1. ordered InP0.875As0.125 in Cm, monoclinic: PBEsol volumetric mass density 4.853 g/cc, mean distance to the closest neighbouring atom 2.402 Å, a-axis length 14.06 Å, cell length b 4.154 Å, cell length c 14.39 Å, lattice angle β of the conventional cell 99.83 deg
2. Ge3TiO8 in C2/m, monoclinic: PBEsol volumetric mass density 5.628 g/cc, mean distance to the closest neighbouring atom 1.896 Å, a-axis length 8.930 Å, cell length b 5.824 Å, cell length c 4.467 Å, lattice angle β of the conventional cell 90.19 deg